Compound  Space group  Functional  Result
Rb4KH5  Immm  r2SCAN+rVV10  average Bader volume per Rb atom 31.5 Å³; average Bader volume per K atom 24.8 Å³; average Bader volume per H atom 20.8 Å³
Cs1 F1 H2  Pmmn, #59  r2SCAN+rVV10  average Bader volume per Cs atom 35.2 Å³; average Bader volume per H atom 9.2 Å³; average Bader volume per F atom 18.8 Å³
BaSnSb  P-6m2  r2SCAN+rVV10  average Bader volume per Ba atom 30.1 Å³; average Bader volume per Sn atom 36.9 Å³; average Bader volume per Sb atom 40.9 Å³
La1 Ni1 Rh1 Si2  P4/nmm, #129  r²SCAN  average Bader volume per La atom 19.7 Å³; average Bader volume per Ni atom 15.1 Å³; average Bader volume per Rh atom 18.9 Å³; average Bader volume per Si atom 14.9 Å³
La2Ir2Ge2C  C2/m  r²SCAN  average Bader volume per La atom 21.7 Å³; average Bader volume per Ir atom 21.5 Å³; average Bader volume per Ge atom 20.2 Å³; average Bader volume per C atom 11.6 Å³
Pd6Cu5In  Cmmm  r²SCAN  average Bader volume per Pd atom 16.1 Å³; average Bader volume per Cu atom 11.2 Å³; average Bader volume per In atom 13.8 Å³
Cu5 Ni1 Pt2  Pbam, #55  r²SCAN  average Bader volume per Ni atom 10.8 Å³; average Bader volume per Pt atom 17.5 Å³; average Bader volume per Cu atom 10.7 Å³
Ge1 In1 Sc1  Cmcm, #63  r²SCAN  average Bader volume per Sc atom 12.5 Å³; average Bader volume per In atom 22.8 Å³; average Bader volume per Ge atom 27.1 Å³
Al1 S8 Zr4  F-43m, #216  r²SCAN  average Bader volume per Al atom 5.8 Å³; average Bader volume per Zr atom 13.1 Å³; average Bader volume per S atom 28.0 Å³
Al1 F6 Na1 V1  P-31c, #163  r2SCAN+U  average Bader volume per Na atom 8.3 Å³; average Bader volume per Al atom 3.0 Å³; average Bader volume per V atom 11.0 Å³; average Bader volume per F atom 14.6 Å³
Au2 Ba3 Zn4  C2/m, #12  r²SCAN  average Bader volume per Ba atom 28.7 Å³; average Bader volume per Au atom 33.6 Å³; average Bader volume per Zn atom 24.6 Å³
AgVF5  C2/c  r2SCAN+U  average Bader volume per Ag atom 19.9 Å³; average Bader volume per V atom 6.6 Å³; average Bader volume per F atom 15.0 Å³
La2 N3 Ru1  Immm, #71  r²SCAN  average Bader volume per La atom 18.7 Å³; average Bader volume per Ru atom 15.8 Å³; average Bader volume per N atom 13.3 Å³
Al14 V1  P4_2/mnm, #136  r²SCAN  average Bader volume per V atom 14.7 Å³; average Bader volume per Al atom 15.9 Å³
cubic zirconium dioxide  -  r²SCAN  average Bader volume per Zr atom 9.7 Å³; average Bader volume per O atom 11.6 Å³
Ca2 O6 Pu1 Rb3  C2/m, #12  r2SCAN+U  average Bader volume per Rb atom 23.1 Å³; average Bader volume per Ca atom 12.2 Å³; average Bader volume per Pu atom 15.1 Å³; average Bader volume per O atom 16.1 Å³